First-principles data

Q: What does HSE06 hybrid DFT give for a complex of a Fe-for-Ga substitution and H at an interstitial site in β-gallium oxide (space group C2/m, No. 12) (most stable geometry for each charge state) (remark: the pair may not be bound; the supercell may bias an open shell's anisotropy; not checked against measurements)?
A: The slope of the formation energy with tensile biaxial strain in the (001) plane (charge +2, Fermi level at the valence band top) is -21 meV/% and the slope of the formation energy with tensile strain under uniaxial stress along [100] (charge +2, Fermi level at the valence band top) is -36 meV/%.